When a sheet of ScAgP2Se6 (P-31c) (1 layer) is calculated with HSE06+D3, the electron affinity χ is 3.6 eV.

When the (110) surface of YMoN3 (P21/m) (11.9 Å film) is calculated with DFT (LDA), the electron affinity χ is 4.5 eV.

We ran DFT-PBEsol on the (100) surface of In2AlN2As (Imm2) (9.2 Å film) and found that its electron affinity χ is 4.7 eV.

When the (0 0 1) surface plane of ordered Sc0.75In0.25N (Pmmn, No. 59) (12.7 Å film) is calculated with TASK, the electron affinity χ is 3.8 eV.

We ran DFT-HSE06 on the (11-20) surface plane of ordered ScP0.5As0.5 (P6_3/mmc, No. 194) (5.6 Å film) (remark: doubtful: this k-mesh is coarse for a metal) and found that its electron affinity χ is 4.0 eV.

We ran r2SCAN+D3(BJ) on a two-dimensional crystal of ordered SnS1.5Te0.5 (C2/m, No. 12) (1 layer) and found that its electron affinity χ is 5.3 eV.

We ran HSEsol on the (0 1 0) surface plane of SrVO3 (P2_1/m, No. 11) (5.9 Å film) and found that its electron affinity χ is 1.4 eV.

When the (1 0 0) surface plane of ZnInNO (Pca2_1, No. 29) (8.8 Å film) is calculated with DFT-r2SCAN, the electron affinity χ is 4.8 eV.